Computed values

An O atom (bonded to 2 In and 2 Zn; 3.09 Å from the defect) at an O vacancy holding one H (charge -1; as H on metal; the missing O was bonded to 2 In and 1 Ga; nearest metals Ga at 1.5 Å, In at 1.8 Å, In at 2.3 Å, Zn at 3.1 Å and Zn at 3.2 Å) in InGaZnO4 quenched into the amorphous state at 3 K ps⁻¹ was studied in r2SCAN (remark: not checked against measurements; a learned potential made the glass; it may ionize in a larger cell; metals trap two of the electrons, and in HSE06 such forms are almost never as stable as charge +1; without the cell's charged background, about 0.2 eV higher per unit of positive charge; with the core hole its sign may differ), where its initial-state O 1s binding energy relative to the average for oxygen in the defect-free film equals 0.01 eV and its O 1s BE shift (initial state only, same atom, defective minus pristine) equals -0.35 eV.